Simulation summary

Within a fit to the RPA's screening (on r2SCAN's bands), Mg5CdS6 (space group P31m) is found to have a screening parameter of 1.20 Å⁻¹.
Within a fit to the RPA's screening (on r2SCAN's bands), Al₅Sc₃O₁₂ (space group Ia3̄d, #230) is found to have a screening parameter of 1.43 Å⁻¹.
Within a fit to the RPA's screening (on r2SCAN's bands), ScY₂N₃ (space group P3̄m1, #164) is found to have a screening parameter of 1.42 Å⁻¹.
Within a fit to the RPA's screening (on r2SCAN's bands), delafossite RhCuO₂ (space group R3̄m, #166) is found to have a screening parameter of 1.41 Å⁻¹.
Within a fit to the RPA's screening (on r2SCAN's bands), BiAg₃Se₄ (space group P1̄, #2) is found to have a screening parameter of 1.23 Å⁻¹.
Within a fit to the RPA's screening (on r2SCAN's bands), BaGaAlSe4 (space group P4/nbm) is found to have a screening parameter of 1.18 Å⁻¹.
SrZrO3 (space group Cmcm) was studied in a fit to the RPA's screening (on r2SCAN's bands), where its screening parameter equals 1.41 Å⁻¹.
CaLi₄P₂ (space group R3̄m, #166) was studied in a fit to the RPA's screening (on r2SCAN's bands), where its screening parameter equals 1.17 Å⁻¹.
Within a fit to the RPA's screening (on r2SCAN's bands), Zn8In7Al8SbO32 (space group C2/m) is found to have a screening parameter of 1.38 Å⁻¹.
Within a fit to the RPA's screening (on r2SCAN's bands), Ba₅P₂O₂ (space group Ima2, #46) is found to have a screening parameter of 1.16 Å⁻¹.
Pb₂Mg₂As₃P (space group C2, #5) was studied in a fit to the RPA's screening (on r2SCAN's bands), where its screening parameter equals 1.11 Å⁻¹.
Within a fit to the RPA's screening (on r2SCAN's bands), Al₂CS (space group R3̄m, #166) is found to have a screening parameter of 1.29 Å⁻¹.
boron monoselenide (space group R3̄m, #166) was studied in a fit to the RPA's screening (on r2SCAN's bands), where its screening parameter equals 1.28 Å⁻¹.
CuLaSrS₃ (space group Pnma, #62) was studied in a fit to the RPA's screening (on r2SCAN's bands), where its screening parameter equals 1.29 Å⁻¹.
ScSbS₃ (space group P2₁/m, #11) was studied in a fit to the RPA's screening (on r2SCAN's bands), where its screening parameter equals 1.25 Å⁻¹.
Within a fit to the RPA's screening (on r2SCAN's bands), Mg₂Ge₃O₈ (space group C2/m, #12) is found to have a screening parameter of 1.47 Å⁻¹.